Calculated properties

## monoclinic Sc2MnCo2Al (C2/m)
optB86b-vdW results
magnetic moment: 0.42 μB/atom

## trigonal Fe2Ga3(0001) surface (P-3m1), 19.5 Å film
optB86b-vdW results
magnetic moment: 0.80 μB/atom

## NaErCl4 (P2/c)
PBEsol+SOC results
magnetic moment: 0.47 μB/atom

## tetragonal Pt2Ni3(110) surface (I4/mmm), 3.8 Å film
HSE results
remark: doubtful: the cells may be in different spin or electronic states, so their differences needn't come from the stated change
magnetic moment: 0.81 μB/atom